When Ta migration by the interstitial mechanism in wurtzite GaN [P63mc] (path: the lowest for long-range travel within one plane, charge +2) is calculated with r2SCAN (remark: a rival form or path lies close; the supercell may bias an open shell's anisotropy; not checked against measurements), the slope of migration energy vs. tensile biaxial strain in the (001) plane is -105 meV/%, the lowest (signed) strain coefficient of the migration energy among orientations, under uniaxial tension along [100] is -97 meV/% and the upper limit over orientations of the slope of hopping barrier versus tensile strain, uniaxial loading along [100] is 68 meV/%.
When W hopping between interstitial positions in hafnon (HfSiO₄) (path: the lowest for long-range travel along one line, charge +2) is calculated with PBEsol (remark: the supercell may bias an open shell's anisotropy; not checked against measurements), the slope of migration energy vs. tensile biaxial strain in the (001) plane is -135 meV/%, the lowest (signed) strain coefficient of the migration energy among orientations, under uniaxial tension along [100] is -75 meV/% and the upper limit over orientations of the slope of hopping barrier versus tensile strain, uniaxial loading along [100] is -52 meV/%.
When Ag hopping between interstitial positions in ferroelectric orthorhombic HfO₂ (path: the lowest for long-range travel along one line, charge 0) is calculated with HSE06 (remark: a rival form or path lies close; the supercell may bias an open shell's anisotropy; not checked against measurements), the slope of migration energy vs. tensile biaxial strain in the (001) plane is -169 meV/% and the strain derivative of the migration barrier for uniaxial stress along [100] (tensile strain positive) is -47 meV/%.
When Sb migration by the vacancy mechanism in 4H-SiC [P63mc] (path: the lowest for long-range travel within one plane, on Si's site, paired with a vacancy of Si, charge +1) is calculated with r2SCAN (remark: a rival form or path lies close; the supercell may bias an open shell's anisotropy; not checked against measurements), the slope of migration energy vs. tensile biaxial strain in the (001) plane is -336 meV/%, the lowest (signed) strain coefficient of the migration energy among orientations, under uniaxial tension along [100] is -195 meV/% and the upper limit over orientations of the slope of hopping barrier versus tensile strain, uniaxial loading along [100] is -31 meV/%.
When Fe hopping between interstitial positions in InGaZnO₄ (indium gallium zinc oxide) [P2/m] (with its cations ordered, path: the lowest for long-range travel along one line, charge +3) is calculated with HSE06 (remark: the supercell may bias an open shell's anisotropy; not checked against measurements), the slope of migration energy vs. tensile biaxial strain in the (001) plane is -39 meV/% and the strain derivative of the migration barrier for uniaxial stress along [100] (tensile strain positive) is -46 meV/%.
When Ru hopping between interstitial positions in bixbyite In₂O₃ (path: the lowest for long-range travel, charge +2) is calculated with r2SCAN (remark: a change of spin could lower the barrier; the supercell may bias an open shell's anisotropy; a doubtful electronic state; not checked against measurements), the minimum ∂Em/∂ε_biax over orientations, (001) plane, tensile strain positive is -164 meV/%, the rate of change of the diffusion barrier with equibiaxial tensile strain in the (001) plane, highest value over orientations is -60 meV/%, the lowest (signed) strain coefficient of the migration energy among orientations, under uniaxial tension along [110] is -91 meV/% and the upper limit over orientations of the slope of hopping barrier versus tensile strain, uniaxial loading along [110] is 27 meV/%.
When Ta hopping between interstitial positions in HfZrO₄ (hafnium zirconium oxide) [Pc] (an ordered alloy, path: the lowest for long-range travel along one line, charge +2) is calculated with HSE06 (remark: a rival form or path lies close; the supercell may bias an open shell's anisotropy; not checked against measurements), the slope of migration energy vs. tensile biaxial strain in the (001) plane is -73 meV/% and the strain derivative of the migration barrier for uniaxial stress along [100] (tensile strain positive) is -102 meV/%.